Calculated properties

When Si3Ge (P-4m2) with B on 0.521% of the Si sites (1.9×10²⁰ cm⁻³) (ordered alloy, periodic array of neutral dopants, site beside 4 Si, at the undoped r2SCAN lattice, a competing form, moved to the site beside 2 Si and 2 Ge, site symmetry mm2) is calculated with r2SCAN (remark: not checked against measurements), the energy relative to the preferred form with site symmetry -42m is 0.13 eV, the mean nearest-neighbor distance of B is 2.115 Å, the shortest nearest-neighbor distance of B is 2.084 Å, the longest nearest-neighbor distance of B is 2.146 Å and the displacement of B from the lattice site is 0.02 Å.